Simulation summary

With r2SCAN-D4//ωB97X-D3(BJ), we obtain for SO(OH) → S(OH) + O (gas phase) (remark: not checked against measurements) a bond cleavage energy at 0 K of 5.15 eV.
With r2SCAN+rVV10, we obtain for the reaction O-[C4H12NSi]* + Hf(OtBu)4 → O-Hf(OtBu)3* + [C4H12NSi]OtBu (Hf(OtBu)4 = tetrakis(tert-butoxo)hafnium) at a full inhibitor layer of bis(dimethylamino)dimethylsilane (bound by SiMe2(NMe2)2 + H* → SiC4H12N* + C2H7N; 2.1 per nm²) on a-SiO2 slab with 4.1 surface OH per nm² (1.45 nm² of surface per supercell) (remark: not checked against measurements; one patch of a glass that a learned potential made; the slab has a lower form) a transition-state energy relative to the separated reactants of 1.99 eV, a final-state energy with products adsorbed, relative to reactants at infinite separation of 1.28 eV and a ΔEr for non-interacting reactants going to non-interacting products of 0.22 eV.
Calculations on a periodic (001) heterostructure of rutile-structured TiO2 and SnO2 (sublayers of 2 and 1 cation planes, stress-free P21/c structure, axes as in undistorted rutile, ordered a ≤ b) with LDA (remark: not checked against measurements; the rutile cell can't hold a distortion that may lower it; its symmetry isn't settled) yield a unit-cell dimension a of 4.615 Å, a cell length b of 4.615 Å, a unit-cell dimension c of 3.009 Å and a formula unit volume Vfu of 32.04 Å^3.
With r2SCAN ΔSCF, we obtain for an O atom (bonded to 2 Ti at 1.90 to 2.03 Å and 1 Zr at 2.11 Å; 1.8 Å into the amorphous ZrO2 from the electrode's outer plane) in a stack of TiN(001)/a-ZrO2/TiN(001) stack with 5.2 extra O atoms per nm² (remark: atoms' shifts narrowly missed their lab check; one small model of the interface; the shift's zero is unsure by a few tenths of an eV) a ΔEB(O 1s) relative to the a-ZrO2 average taken 3–5.5 Å from the metal electrode of -0.47 eV.
With r2SCAN, we obtain for Si substituting for Ni at the metastable form of the coincidence interface of Si-terminated NiSi2(111) with N-terminated TiN(111) (substituting for Ni 1.9 Å from the interface plane, one antisite atom per 0.88 nm², matched at 7:12 surface cells, rotated by 10.9°, TiN strained by -2.8% and -2.8%) (remark: not checked against measurements; an idealized interface, with no sites tried inside the TiN; the clean interface may be only metastable; the antisite atom relaxes over 1 Å off that site) an energy change on moving the solute from a substitutional site in bulk NiSi2 to the segregation site of -0.73 eV.
With HSE06 on r2SCAN geometries, we obtain for an O atom (bonded to 4 In; to 3 In without the defect; 2.70 Å from the defect) at interstitial H (charge -1; as H on metal; nearest metals In at 1.8 Å, In at 2.2 Å, In at 2.5 Å, In at 3.0 Å and In at 3.1 Å) in a-InGaO (In:Ga = 3:1) (remark: such values missed their lab check; a learned potential made the glass; usually not the lowest form at this charge) a C_Q(¹⁷O) of -2.60 MHz.
With optB88-vdW//rev-vdW-DF2, we obtain for HCO* dissociation to CH* + O* on the TiN(100) surface exposing both N and Ti (remark: the same calculation in rev-vdW-DF2 missed its lab check) an activation energy (Ea) relative to the adsorbed reactant state of 0.73 eV.
With r2SCAN+rVV10//rev-vdW-DF2, we obtain for SiH2I* dissociation to SiHI* + H* at the (110) surface of molybdenum (remark: not checked against measurements) a ΔrE for separately adsorbed species of -0.51 eV.
With PBEsol (partly with r2SCAN force constants) + T-matrix and Boltzmann transport, we obtain for Cd on In's site in zinc-blende InP in F-43m (charge -1, no free-carrier scattering, 1e20 defects/cm³, 300 K, relaxation-time approximation) (remark: the same calculation in r2SCAN missed its lab check on dopants that give free carriers; the defect's scattering is probably a little low) a frequency below which phonons contribute 50% of κL of 1.3 THz and a phonon mean free path at 50% cumulative thermal conductivity of 520 nm.
Calculations on the gas-phase dissociation dmp → (CH3)2NCH2CHCH2 + H (parent molecule: 3-dimethylaminopropyl radical) with B2GP-PLYP-D3(BJ)//ωB97X-D3(BJ) (remark: not checked against measurements) yield a bond cleavage energy at 0 K of 1.37 eV.
With RPBE//rev-vdW-DF2, we obtain for the reaction Al(C2H5)3* → Al(C2H5)2* + C2H5* on Al/Ni-terminated NiAl(110) precovered with 6.4 Cl per nm² (slab area 0.94 × 10⁻¹⁴ cm² per cell) (remark: the layer rearranges into a higher form than its reference, and a lower one may exist; the search may have missed a lower arrangement of the layer) an ETS − E(gas-phase reactant) of 1.46 eV.
Calculations on Co on Zr's site in monoclinic ZrO2 in P21/c with r2SCAN yield a nearest-neighbor Co-O distance (charge state +3) of 1.68 Å, an off-center displacement of Co (charge state +3) of 0.63 Å, a nearest-neighbor Co-O distance (charge state +2) of 1.80 Å, an off-center displacement of Co (charge state +2) of 0.44 Å, a nearest-neighbor Co-O distance (charge state -3) of 1.99 Å and an off-center displacement of Co (charge state -3) of 0.39 Å.
With HSE06-D3(BJ)//r2SCAN+rVV10, we obtain for the reaction Si-H* + MoO2Cl2 → Si-Cl* + MoHO2Cl on silicon (100) surface, 2×1 dimer reconstruction, with one hydrogen atom on each dimer atom (1.18 nm² of surface per supercell) (remark: not checked against measurements) a final-state energy with products adsorbed, relative to reactants at infinite separation of -0.20 eV, a ΔEr for non-interacting reactants going to non-interacting products of 0.41 eV and a byproduct desorption energy, E_des of 0.61 eV.
Calculations on atomic iodine adsorbed as a layer on Al/Rh-terminated RhAl(110) (slab area 1.01 × 10⁻¹⁴ cm² per cell) with rev-vdW-DF2 (remark: not checked against measurements) yield an average formation energy per adsorbed species at 6.9 per square nanometre, relative to I2 in the gas phase of -1.50 eV and an average formation energy per adsorbed species at 7.9 per square nanometre, relative to I2 in the gas phase of -1.32 eV.
Calculations on the surface reaction CH3C(C)CH(ads) + O(ads) → CH3C(C)C(ads) + OH(ads) on Ru(0001) with optB88-vdW//rev-vdW-DF2 (remark: not checked against measurements) yield a ΔrE for separately adsorbed species of 0.85 eV.
Calculations on acetic acid adsorbed on bare amorphous InGaZnO4 (molecular adsorbate, areal density 0.86 nm⁻²) with RPBE-D3//r2SCAN+rVV10 (remark: not checked against measurements; one small patch, and a learned potential made the glass; at best metastable, as a reacted form is lower in r2SCAN+rVV10) yield an energy of adsorption, negative when adsorption is favorable of -1.35 eV.
With r2SCAN on r2SCAN+rVV10 geometries, we obtain for a C atom (in C4H12N2Si; bonded to 3 H and N; one of 4 alike) of reacted SiH2(NMe2)2 (split into C4H12N2Si (on Rh) and 2 × H (on Rh)) on pristine Rh(111) (θ = 1.01 nm⁻²) (remark: other products may be lower) an atoms-in-molecules (AIM) charge on C in the ground state of 0.43 e and a full span of initial-state C 1s XPS shifts within the set of like atoms (highest − lowest) of 0.34 eV.
With r2SCAN+rVV10, we obtain for initially bare β-Si3N4(10-10), after replacing 2 N by 3 O at 0.8 places per nm² (1.32 nm² cell) (remark: a rebuilt layer, which a real surface needn't reach; from a provisional projection) an O-Si ICOHP (avg.), added O attached to 2 Si of -8.47 eV and an ICOBI-derived mean bond order of O–Si bonds formed by added O having 2 Si in the first coordination shell of 0.75.
Calculations on the gas-phase dissociative electron attachment e⁻ + Al(OMe)2 → Al(OMe) + OCH3⁻ with ωB97M-V//ωB97X-D3(BJ) (remark: not checked against measurements) yield a reaction threshold energy from thermochemistry at 0 K of 1.01 eV.
Calculations on the reaction O-H* + Hf(NMe2)4 → O-Hf(NMe2)3* + HNMe2 (Hf(NMe2)4 = tetrakis(dimethylamido)hafnium) at a full inhibitor layer of (diethylamino)trimethylsilane (bound by SiMe3(NEt2) + H* → SiC3H9* + C4H11N; 2.5 per nm²), less one molecule per cell, on a-HfO2 slab with 6.7 surface OH per nm² (1.19 nm² of surface per supercell) with ωB97M-V//r2SCAN+rVV10 (remark: not checked against measurements; one patch of a glass that a learned potential made) yield a final-state energy with products adsorbed, relative to reactants at infinite separation of -1.91 eV.
Calculations on F incorporated on the O sublattice (F_O) in α-Al2O3 ([defect] = 1×10²⁰ cm⁻³, q = +1, ignoring scattering from mobile carriers) with HSE06 (partly with r2SCAN force constants) + T-matrix and Boltzmann transport (remark: the same calculation in r2SCAN missed its lab check on dopants that give free carriers; the defect's scattering is probably a little low) yield a κ_lat perpendicular to c at 300 K of 34.4 W/mK and a phonon thermal conductivity parallel to the c-axis at T = 300 K of 36.1 W/mK.
With r2SCAN, we obtain for an O atom (neighbours Ga at 1.86 Å (which has 4 O), Ga at 1.88 Å (4 O), Ga at 1.96 Å (3 O); 2.9 Å from the defect) at an O vacancy (charge 0; the missing O was bonded to 3 Ga; nearest metals Ga at 1.4 Å, Ga at 1.5 Å, Ga at 2.3 Å, Ga at 2.7 Å and Ga at 3.4 Å) in amorphous In-Ga oxide (In:Ga = 1:5) (remark: not checked against measurements; a learned potential made the glass; includes a lasting rearrangement of the glass; with the core hole its sign may differ) an initial-state O 1s core-level shift (CLS) from the mean O binding energy in the defect-free film of 0.73 eV and an initial-state oxygen 1s core-electron binding energy minus that of the same atom without the defect of 0.54 eV.
With one-shot HSE06 on r2SCAN+rVV10 orbitals and geometries, we obtain for a free-standing (101) film of 6 cation layers cut from rutile (P42/mnm) TiO2 (at -2% biaxial strain, bare) (remark: not checked against measurements; these methods wrongly put other TiO2 phases below rutile) an energy relative to the bulk rutile (P42/mnm) phase without strain of 311.4 meV per cation and an energy of the equally strained crystal that it was cut from relative to the bulk rutile (P42/mnm) phase without strain of 27.7 meV per cation.
With ωB97X-D3(BJ), we obtain for the initial complex formed between RhCl(CO)2 and Si2H6 in the gas phase before the oxidative-addition step that yields Rh(SiH3)2Cl(CO)2 (singlet state) a ΔS(298 K, 1 bar) relative to separated reactants of -157.8 J/(mol K), an additional inter-reactant Rh–H bond distance of 1.70 Å, a Mayer bond order of the additional Rh–H bond between the two reactants of 0.40 and a sum of Hirshfeld atomic charges Σq over the fragment from reactant 1 of -0.02 e.
With HSE06 on r2SCAN geometries, we obtain for an O atom (bonded to 2 In and 2 Zn; 3.26 Å from the defect) at interstitial H (charge -1; as H on metal; nearest metals Zn at 1.7 Å, In at 2.0 Å, Zn at 2.5 Å, Ga at 3.1 Å and Zn at 3.1 Å) in amorphous oxide with a metal composition of In:Ga:Zn = 1:1:2 (remark: such values missed their lab check; a learned potential made the glass; usually not the lowest form at this charge) a C_Q(¹⁷O) of -4.15 MHz.
With scalar-relativistic MP2, we obtain for an isolated pair of neutral Ar and Ag atoms (lowest electronic state found, relative to the separate atoms) (remark: not checked against measurements) an interaction potential at an internuclear distance of 0.7 Å of 531.8 eV, an interaction potential at an internuclear distance of 0.8 Å of 314.8 eV, an interaction potential at an internuclear distance of 0.9 Å of 192.0 eV, an interaction potential at an internuclear distance of 1 Å of 121.6 eV, an interaction potential at an internuclear distance of 1.1 Å of 79.47 eV and an interaction potential at an internuclear distance of 1.2 Å of 52.91 eV.
With r2SCAN-D4//ωB97X-D3(BJ), we obtain for gaseous FeF2(CO) (name: carbonyldifluoroiron) (remark: not checked against measurements) a vertical ionization potential of 9.77 eV, an AIE of 9.53 eV, a vertical electron affinity (VEA) of 1.13 eV, an EA_adiab of 2.17 eV and an E(neutral) − E(anion) at the anion's equilibrium geometry of 2.61 eV.
Calculations on the gas-phase reaction SiH2I2 → SiI2 + H2 with r2SCAN+rVV10//PBE0-D3(BJ) (remark: the same calculation in ωB97M-V missed its lab check on main-group barriers) yield an activation enthalpy of an individual reaction step at 298 K of 246.3 kJ/mol.
Calculations on F incorporated on the C sublattice (F_C) in zinc-blende SiC (1×10²⁰ cm⁻³ defects in the +1 charge state, F displaced from the lattice site on relaxation, without phonon–carrier scattering) with r2SCAN + T-matrix and Boltzmann transport (remark: this method missed its lab check on dopants that give free carriers; may not be converged in the phonon mesh; its structure depends on the supercell's size) yield a LTC at 300 K with the defect modelled solely by its mass difference ΔM of 487 W/mK.
Calculations on the gas-phase reaction [LiMe]2 → 2 LiMe with a collision-limit estimate on r2SCAN-D4//PBE0-D3(BJ) (remark: not checked against measurements) yield an upper limit of log10 k∞ (k∞ in s⁻¹) at 200 °C of -3.8, an upper limit of log10 k∞ (k∞ in s⁻¹) at 300 °C of -0.3 and an upper limit of log10 k∞ (k∞ in s⁻¹) at 400 °C of 2.2.
With PBEsol on r2SCAN geometries, we obtain for a recoil event initiated on the oxygen sublattice of MgO in Fm-3m, #225 (PKA bonded to 6 Mg, 184-atom supercell, T = 0 K, recoil about 3° off [211] and 33° from the direction to a bonded neighbor, impact parameter 1.1 Å with the Mg atom 1.8 Å ahead, single trajectory at a PKA energy of 74 eV) (remark: not checked against measurements; the pseudopotentials are a few % off in the closest collision) a highest potential energy of any trajectory frame, referenced to the ideal crystal of 49.60 eV.
Calculations on sodium interstitial in amorphous Zr2Al2O7 (EF = Eg/2 above the VBM) with HSE06 on r2SCAN geometries (remark: not checked against measurements; a learned potential made the glass) yield a charge state with the lowest formation energy of 1 e.